| Crystal | System | Functional | Remark | Result |
|---|---|---|---|---|
| Fe + Tl system (two neutral atoms in free space) | lowest state identified, spin-unrestricted SCF | scalar-relativistic MP2 | less sure, as one determinant describes the pair poorly; unlike r2SCAN's | N↑ − N↓ at 1.4 Å separation 3; N↑ − N↓ at 1.5 Å separation 5; N↑ − N↓ at 1.8 Å separation 5 |
| Se + La system (two neutral atoms in free space) | lowest state identified, spin-unrestricted SCF | scalar-relativistic r2SCAN | - | N↑ − N↓ at 1.3 Å separation 3; N↑ − N↓ at 1.4 Å separation 3; N↑ − N↓ at 1.8 Å separation 1; N↑ − N↓ at 2 Å separation 1; N↑ − N↓ at 2.2 Å separation 1 |
| Ne + Hf system (two neutral atoms in free space) | lowest state identified, spin-unrestricted SCF | scalar-relativistic Hartree-Fock | unlike r2SCAN's | N↑ − N↓ at 0.8 Å separation 4; N↑ − N↓ at 0.9 Å separation 4; N↑ − N↓ at 1 Å separation 2; N↑ − N↓ at 1.1 Å separation 2; N↑ − N↓ at 1.2 Å separation 2; N↑ − N↓ at 1.3 Å separation 2 |
| K + Mn system (two neutral atoms in free space) | lowest state identified, spin-unrestricted SCF | scalar-relativistic CCSD(T) | unlike r2SCAN's | N↑ − N↓ at 3 Å separation 6 |
| Mo + Pd system (two neutral atoms in free space) | lowest state identified, spin-unrestricted SCF | scalar-relativistic LDA | unlike r2SCAN's | N↑ − N↓ at 0.5 Å separation 4; N↑ − N↓ at 1.6 Å separation 2 |
| Rh + Pt system (two neutral atoms in free space) | lowest state identified, spin-unrestricted SCF | scalar-relativistic r2SCAN | - | N↑ − N↓ at 0.4 Å separation 5; N↑ − N↓ at 0.5 Å separation 1; N↑ − N↓ at 0.6 Å separation 3; N↑ − N↓ at 0.7 Å separation 3; N↑ − N↓ at 0.8 Å separation 3; N↑ − N↓ at 0.9 Å separation 3 |
| an isolated pair of neutral Cl and Zr atoms | lowest electronic state found, spin-unrestricted | scalar-relativistic r2SCAN | - | N↑ − N↓ at 2 Å separation 3 |
| Be + Pt system (two neutral atoms in free space) | lowest state identified, spin-unrestricted SCF | scalar-relativistic r2SCAN | - | N↑ − N↓ at 1.6 Å separation 0.00 |
| Cr + Ga system (two neutral atoms in free space) | lowest state identified, spin-unrestricted SCF | scalar-relativistic CCSD(T) | unlike r2SCAN's | N↑ − N↓ at 1.6 Å separation 3 |
| an isolated pair of neutral Sc atoms | lowest electronic state found, spin-unrestricted | scalar-relativistic PBE0 | unlike r2SCAN's | N↑ − N↓ at 0.9 Å separation 2; N↑ − N↓ at 1.5 Å separation 0.00; N↑ − N↓ at 1.6 Å separation 0.00; N↑ − N↓ at 2 Å separation 0.00 |
| F + K system (two neutral atoms in free space) | lowest state identified, spin-unrestricted SCF | scalar-relativistic Hartree-Fock | unlike r2SCAN's | N↑ − N↓ at 0.4 Å separation 2; N↑ − N↓ at 0.7 Å separation 2 |
| Ne + W system (two neutral atoms in free space) | lowest state identified, spin-unrestricted SCF | scalar-relativistic r2SCAN | - | N↑ − N↓ at 0.6 Å separation 2; N↑ − N↓ at 0.7 Å separation 0.00; N↑ − N↓ at 0.8 Å separation 0.00; N↑ − N↓ at 0.9 Å separation 0.00; N↑ − N↓ at 1 Å separation 0.00; N↑ − N↓ at 1.1 Å separation 0.00 |